1. gaseous AsH(OH)⁻, singlet, anion of: hydrido(hydroxo)arsenic: ωB97X-D3(BJ) central atom–ligand distance d(As–H) 1.545 Å, distance between As and O 1.893 Å, H–As–O angle 96 degrees